Simulation summary

According to hybrid DFT (HSE06), tetragonal CdHgZn2Se4 (space group P-42m, tetragonal) has an effective mass of electrons of 0.10 mₑ.
At the DFT (r2SCAN) level, CaYAgTe3 (space group Cmcm) shows an effective mass of electrons of 0.72 mₑ.
According to DFT (r2SCAN), monoclinic BePb3S4 (space group C2/m, monoclinic) has an effective mass of electrons of 0.27 mₑ.
At the r2SCAN+rVV10 level, CaMg2Sb2O8 (space group P-3) shows an effective mass of electrons of 0.46 mₑ.
At the hybrid DFT (HSE06) level, cubic NbPtGa (space group F-43m, cubic) shows an effective mass of electrons of 0.18 mₑ.
According to hybrid DFT (HSE06), monoclinic ScSbSe3 (space group P2_1/m, monoclinic) has an effective mass of electrons of 0.57 mₑ.
At the hybrid DFT (HSE06) level, tetragonal BeCdSn2As4 (space group I-42m, tetragonal) (remark: doubtful) shows an effective mass of electrons of 0.06 mₑ.
At the hybrid DFT (HSE06) level, trigonal Be2SrAs2 (space group P-3m1, trigonal) shows an effective mass of electrons of 0.38 mₑ.
According to DFT (r2SCAN), orthorhombic Na2AgP (space group Cmcm, orthorhombic) has an effective mass of electrons of 0.29 mₑ.
At the DFT-PBEsol level, MgCd4Te5 (space group Imm2) shows an effective mass of electrons of 0.08 mₑ.
At the DFT (LDA) level, monoclinic Cs3LaSc2S6 (space group Cm, monoclinic) (remark: doubtful) shows an effective mass of electrons of 0.62 mₑ.
At the WC level, ScVO4 (space group C2/m) (remark: doubtful) shows an effective mass of electrons of 1.58 mₑ.
According to DFT-PBEsol, rhombohedral Cs2K2BeBi2 (space group R3m, rhombohedral) has an effective mass of electrons of 0.23 mₑ.
According to DFT-PBEsol, cubic Ti4NiPt3Ge4 (space group P-43m, cubic) has an effective mass of electrons of 1.23 mₑ.
According to DFT (r2SCAN), rhombohedral Ga5P4As (space group R3m, rhombohedral) has an effective mass of electrons of 0.31 mₑ.
At the DFT-PBEsol level, orthorhombic CaMg2Te3 (space group Immm, orthorhombic) shows an effective mass of electrons of 0.35 mₑ.
At the DFT-PBEsol level, B1 SrO shows an effective mass of electrons of 0.50 mₑ. In the lab, it shows an electron mass of 0.77 m_e (polaron, Hall mobility).
At the rSCAN level, tetragonal Ca2MgF6 (space group I4/mmm, tetragonal) shows an effective mass of electrons of 0.62 mₑ.
At the DFT (r2SCAN) level, orthorhombic Ba2ScAsS3O3 (space group Fmm2, orthorhombic) shows an effective mass of electrons of 0.43 mₑ.
At the mTASK level, rhombohedral SrSn3S4 (space group R-3m, rhombohedral) shows an effective mass of electrons of 0.31 mₑ.
According to r2SCAN+D3(BJ)-ATM, KLaTi2O6 (space group C2/m) (remark: doubtful) has an effective mass of electrons of 1.63 mₑ.
According to DFT-PBEsol, rhombohedral Sr2AuAs (space group R-3m, rhombohedral) (remark: doubtful: the gap is so narrow that the bands may be inverted) has an effective mass of electrons of 0.19 mₑ.
According to optB88-vdW, tetragonal LiAg2NbS4 (space group P-42m, tetragonal) has an effective mass of electrons of 1.31 mₑ.
At the vdW-DF level, tetragonal Cs2Ca2AsSb (space group P4mm, tetragonal) shows an effective mass of electrons of 0.21 mₑ.